Compound & Symmetry & Case & Theory & Result \\
\hline
Sc$_{8}$Ni$_{7}$CuP$_{8}$H & Pm, #6 & no spin & r2SCAN & mass density 5.33 g/cm^3; cohesive energy of the solid 5.09 eV atom⁻¹; density of states at the Fermi energy 0.214 per eV per atom \\
sulphuryl fluoride (SO$_{2}$F$_{2}$) & P4$_{1}$2$_{1}$2, #92 & - & DD-RSH-CAM & computed bandgap 12.59 eV \\
Cd2Pb2As3N & C2 & face: (1 0 0) & r2SCAN+rVV10, with faces that a learned potential relaxed and DFT didn't & nanoparticle formation energy ΔE$_{f}$ at a size of 5 nm, using slab models relaxed only with a machine-learned interatomic potential 0.266 eV atom⁻¹ \\
Ba2CaSeO6 & Fm-3m & - & r2SCAN & formation energy from the elements -2.38 eV atom⁻¹ \\